Computed values

compound & space group & case & method & average O–Si bond length (2 bonds of the defect O, 64-site supercell, single k-point) [Å] & average N–Si bond length (3 bonds of the defect N, 64-site supercell, single k-point) [Å] \\
\hline
diamond cubic Si & Fd-3m & N on Si's site next to interstitial O, charge 0, C1 symmetry & HSE06 at r2SCAN's lattice & 1.626 & 1.820 \\